Computed values

We ran DFT (PBEsol) on Sn diffusion along the coincidence interface of Rh(111) with Ti-terminated TiN(111) (matched at 16:13 surface cells, rotated by 13.9°, TiN strained by -0.4% and -0.4%) (remark: the same calculation in r2SCAN missed its lab check; an idealized interface; metastable, as the host can rebuild around the defect) and found that its activation energy for migration of the Sn–vacancy pair on Rh sites along [-101] is 2.14 eV and its activation energy for migration of the Sn–vacancy pair on Rh sites along [1-21] is 2.14 eV.